{"compound": "copper antimony disulphide", "space_group": "Pnma, #62", "system": "P atom occupying a S lattice site (3-fold site), substituted fraction x = 1/16", "method": "PBEsol", "cell length a [Å]": 6.025, "unit-cell parameter b [Å]": 3.756, "unit-cell edge length c [Å]": 14.13, "⟨d_NN⟩ (dopant site, 3-fold coordination) [Å]": 2.351, "relative change in volume per atom [%]": -0.151}
{"compound": "SnSi₃O₈", "space_group": "Immm, #71", "system": "In atom occupying a Sn lattice site, substituted fraction x = 1/4", "method": "r2SCAN", "cell length a [Å]": 5.652, "unit-cell parameter b [Å]": 6.033, "unit-cell edge length c [Å]": 6.277, "⟨d_NN⟩ (dopant site, 6-fold coordination) [Å]": 2.047, "relative change in volume per atom [%]": 0.710}
{"compound": "Bi₂Sb₂STe₅", "space_group": "Cm, #8", "system": "Pb atom occupying a Sb lattice site (site 1 of 2), substituted fraction x = 1/6", "method": "r²SCAN+D3(BJ)", "cell length a [Å]": 7.414, "unit-cell parameter b [Å]": 4.267, "unit-cell edge length c [Å]": 20.55, "⟨d_NN⟩ (dopant site, 6-fold coordination) [Å]": 3.187, "relative change in volume per atom [%]": 0.286}
{"compound": "LiScBi₂O₇", "space_group": "C2, #5", "method": "PBE", "cell length a [Å]": 7.298, "unit-cell parameter b [Å]": 7.895, "unit-cell edge length c [Å]": 5.436, "conventional unit cell angle β [degrees]": 101.3}